compound  space group  system  method  electron affinity [eV]
Cd6S2Se3Te (10-10)  P31m  t_film = 6.4 Å  DFT-LDA  4.30
Rb2HgGeSe4 (100)  I-4  t_film = 7.7 Å  hybrid DFT (HSE06)  3.37
SiTe  Cmc21  sheet, 2 layers  r2SCAN+D3(BJ)  3.87
RhAsTe (010)  P2_1/c  t_film = 6.2 Å  DFT (r2SCAN)  4.57